Computed values

compound; space group; case; method; remark; result
MoS8Ta2V; #25; -; rVV10; -; "DOS within ~0.4 eV of EF 0.454 states/eV per atom; spin polarisation of the electronic states near the Fermi level -11.34 %; highest spin magnetic moment among all atomic sites 1.094 μB"
AlCr3FeMgO8; #160; substitutional F impurity at the O site (next to 3 Cr and 1 Fe), on 1 of 16 sublattice sites; SCAN+rVV10; not the ground state; "DOS within ~0.4 eV of EF 0.241 states/eV per atom; spin polarisation of the electronic states near the Fermi level -72.06 %; total spin moment ms of the cell 25.01 μB; highest spin magnetic moment among all atomic sites 3.467 μB"
PtPdGe4; R-3m; neutral Ge vacancy (next to 1 Pd and 3 Pt), 24-atom cell; BEEF-vdW; -; DOS within ~0.4 eV of EF 0.402 states/eV per atom
AuCa2Mg; #123; neutral vacancy on the Ca sublattice, 32 atoms per supercell; HSE06; -; DOS within ~0.4 eV of EF 0.596 states/eV per atom
Ge11Sn; #146; neutral vacancy on the Sn sublattice, 48 atoms per supercell; r2SCAN+SOC; -; DOS within ~0.4 eV of EF 0.158 states/eV per atom
Ca2Ir3PtSi4; #21; substitutional Ga impurity at the Si site (site 2 of 3), on 1 of 12 sublattice sites; HSE06; -; DOS within ~0.4 eV of EF 0.358 states/eV per atom
Al4IrRh2; #65; -; PBEsol; -; "DOS within ~0.4 eV of EF 0.370 states/eV per atom; Hill shear modulus 86.66 GPa; isotropic Young's modulus in the Voigt–Reuss–Hill (VRH) scheme 224.4 GPa; polycrystalline Poisson's ratio ν (Hill average) 0.294; polycrystalline longitudinal sound velocity 6.023 km s⁻¹; polycrystalline shear wave velocity 3.251 km s⁻¹"
Al2Mg3Pt3; #193; substitutional In impurity at the Al site, on 1 of 8 sublattice sites; r²SCAN; -; DOS within ~0.4 eV of EF 0.341 states/eV per atom
COZr4; #30; -; PBEsol; -; DOS within ~0.4 eV of EF 0.747 states/eV per atom
CoFe6Mn3Pt2; #25; neutral vacancy on the Mn sublattice (site 1 of 3), 48 atoms per supercell; PBEsol; doubtful; "DOS within ~0.4 eV of EF 1.050 states/eV per atom; spin polarisation of the electronic states near the Fermi level -11.08 %; total spin moment ms of the cell 41.05 μB; highest spin magnetic moment among all atomic sites 2.831 μB"
AgPd3Ti2; #99; substitutional Zn impurity at the Ag site, on 1 of 4 sublattice sites; TM; -; DOS within ~0.4 eV of EF 0.543 states/eV per atom
CaPt3PdB; P6/mmm; -; optB88-vdW; -; DOS within ~0.4 eV of EF 0.444 states/eV per atom